{"formula": "pristine (1̄11) facet of m-ZrO₂", "case": "surface Zr atom (bonded to 6 O, and to Cl of the adsorbate; 1.0 Å below the adsorbate-free surface's top heavy atom; one of 2 alike) beside intact adsorbed MoO2Cl2, surface coverage 0.75 nm⁻²", "xc": "HSE06 ΔSCF on r²SCAN+rVV10 geometries", "remark": "its lab check passed, but had no case like this; at best metastable, as a reacted form is lower; less sure for a transition metal in a compound", "Zr 3d5/2 chemical shift referenced to the substrate's own Zr 3d5/2 line [eV]": 0.08}
{"formula": "CH₃-functionalized a-SiO₂ with 4.1 Si-CH₃ sites per nm²", "case": "Zr atom (in a molecule with no bond to the surface; bonded to 4 N) of intact adsorbed Zr(NMe2)4, surface coverage 0.69 nm⁻²", "xc": "HSE06 ΔSCF on r²SCAN+rVV10 geometries", "remark": "not checked against measurements; one small patch, and a learned potential made the glass; less sure for a transition metal in a compound", "core-level Zr 3d5/2 binding-energy shift (relative to Zr bonded to 4 N in gaseous Zr(NMe2)4) [eV]": -0.67}